DFT results

Compound	Symmetry	Functional	Result
Al6N5P	P31m	PBEsol	compression modulus 172 GPa
AsBiLi6	P-6m2	HSE06	crystal density 3.705 g/cm^3; mean distance to the closest neighbouring atom 2.601 Å; cell parameter a 4.558 Å; unit cell dimension c 8.108 Å; ⟨d⟩ from the Bi site to its 11 NNs 2.858 Å